Computed values

Compound & Symmetry & System & Method & Remark & Result \\
\hline
zinc blende CuCl & - & (1 1 0) face, 17.3 Å film & HSEsol & doubtful: the cells may differ in a second way, such as a distortion that only some of them made, so their differences needn't come from the stated change & ionization energy 6.72 eV \\
Mo$_{2}$WSi$_{6}$ & No. 21 & - & PBE & - & cell parameter a 4.617 Å; b-axis lattice constant 7.990 Å; length of lattice vector c 6.620 Å \\
HfTeS & - & 2D slab & r2SCAN & - & electron affinity χ 4.81 eV \\
Al$_{2}$ZnO$_{4}$ spinel & No. 227 & neutral point defect $\mathrm{O_{i}}$, 28-atom cell & PBEsol & - & maximum host-atom displacement Δr$_{max}$ 0.686 Å \\
BiSbSTe2 & R3m & - & PET-MAD-S 1.6+D3(BJ) (machine-learned potential) & - & bulk modulus B$_{0}$ 33 GPa \\
Ni$_{3}$PtSi$_{4}$ & No. 6 & neutral point defect $\mathrm{Pt_{Ni}}$ (site 3 of 3), 32-atom cell & PBEsol & - & density of states within about 0.4 eV of the Fermi energy 0.273 states/eV per atom \\
Bi$_{4}$Se$_{4}$IBr$_{3}$ & No. 6 & - & r2SCAN & - & calculated VBM–CBM gap 1.75 eV \\
AlGa$_{2}$PAs$_{2}$ & No. 119 & - & PBEsol & - & volume per atom 21.9 Å^3/atom \\